Calculated properties

With MACE-MPA-0 (machine-learned potential), we obtain for cubic ZnCNi3 [Pm-3m, cubic] a softest optical mode frequency at q = 0 (negative if unstable) of 106.6 cm^-1.
Calculations on orthorhombic In3GaSb2P2 [Cmm2, orthorhombic] (external pressure of 2 GPa) with DFT-PBEsol yield a softest optical mode frequency at q = 0 (negative if unstable) of 40.83 cm^-1.
With PET-OMat-S (machine-learned potential), we obtain for cubic CoSiC [F-43m, cubic] a softest optical mode frequency at q = 0 (negative if unstable) of -215.4 cm^-1.
With rev-vdW-DF2, we obtain for hexagonal BN ((0001) biaxial strain, ε = -0.75%) a softest optical mode frequency at q = 0 (negative if unstable) of 34.10 cm^-1.
With PBE+D3(BJ), we obtain for tetragonal AuBr [P42/ncm, tetragonal] ((001) biaxial strain, ε = +1.2%) a softest optical mode frequency at q = 0 (negative if unstable) of 22.07 cm^-1, an average high-frequency dielectric constant of 6.133 and a n_∞ (orientational average) of 2.477.
With DFT (LDA), we obtain for cubic ordered BeSe0.75S0.25 [P-43m, cubic] (-3% equibiaxial strain in (111), other strain components zero) (remark: doubtful) a softest optical mode frequency at q = 0 (negative if unstable) of 136.7 cm^-1.
Calculations on trigonal BAlSb2 [P3m1, trigonal] with DFT (r2SCAN) yield a softest optical mode frequency at q = 0 (negative if unstable) of 57.20 cm^-1.
Calculations on rhombohedral InAlPAs [R3m, rhombohedral] ((0001) biaxial strain, ε = +3%) with optB88-vdW yield a softest optical mode frequency at q = 0 (negative if unstable) of 70.31 cm^-1.